{"compound": "RbGeP", "space_group": "Cm", "method": "r2SCAN+rVV10", "average volume per atom [Å³ per atom]": 37.6}
{"compound": "titanium vanadium sulfide TiV3S8", "space_group": "P63mc", "method": "r²SCAN", "average volume per atom [Å³ per atom]": 18.4}
{"compound": "Ag3ZnGa7", "space_group": "C2/m", "method": "r²SCAN", "average volume per atom [Å³ per atom]": 18.4}
{"compound": "sodium silver gallium fluoride NaAg2GaF8", "space_group": "C2/m", "method": "r²SCAN", "average volume per atom [Å³ per atom]": 13.8}